1. trigonal Ba5Ir2O9 (P321): HSE06 hybrid DFT theoretical bandgap 1.48 eV
2. orthorhombic La3Mg4Zn4 (Immm): r2SCAN meta-GGA logarithmic derivative of the magnetic moment with respect to volume 5.06, bulk modulus 45.7 GPa
3. triclinic NiRe2O8·4H2O (P-1): r2SCAN+U+rVV10 average QTAIM charge of Ni 1.44 e, average QTAIM charge of Re 2.96 e, average QTAIM charge of O -1.04 e, average QTAIM charge of H 0.64 e
4. trigonal InGa3N4 (P3m1): r2SCAN meta-GGA electron effective mass m_n* (density of states) 0.14 m0, effective conduction band density of states (300 K) 1.3e+18 cm⁻³, splitting between the lowest and second-lowest conduction bands 2.36 eV, effective mass of holes 1.6 m0, m_h* (DOS) 3.3 m0, effective valence band density of states (300 K) 1.5e+20 cm⁻³
5. stannite Cu2CdGeS4: r2SCAN meta-GGA electron eff. mass (ab plane) 0.17 m0, electron effective mass m_e* along the c direction 0.15 m0
6. monoclinic Ti2SbS6 (C2/m): r2SCAN+rVV10 magnetic moment per atom 0.00 μB/atom
7. orthorhombic CrNi5Rh2 (Pbam): r2SCAN meta-GGA V_zz at the Cr nucleus 2.12 ×10²¹ V/m², Cr quadrupolar asymmetry parameter η_Q 0.03, absolute value of the nuclear quadrupole coupling constant of chromium 7.67 MHz, maximum chromium nuclear quadrupole resonance (NQR) frequency 3.84 MHz, V_zz at the Rh nucleus -3.21 ×10²¹ V/m², Rh quadrupolar asymmetry parameter η_Q 0.06
8. tetragonal MgInGa6 (P4/mmm): r2SCAN meta-GGA hyperbolic bandwidth 0.00 eV, absorptive part ε_2 of the interband dielectric function averaged from 800 to 2500 nm 116